C2TaY (space group #62) by r2SCAN => net spin moment 0.00 μB/atom
ThOs2 (space group Fd-3m), (111) surface by PBE => WF 2.93 eV
chalcopyrite As2CdGe by HSE06+D3 => calculated lowest direct bandgap 0.71 eV, density 5.73 g/cm³, energy relative to competing phases -13 meV per atom [experiment: band gap = 0.53 eV, density = 5.6 g/cm³ (chalcopyrite, pycnometric)]
CsGePtRb (space group #11) by r2SCAN+rVV10 => volume per atom 36.6 A^3/atom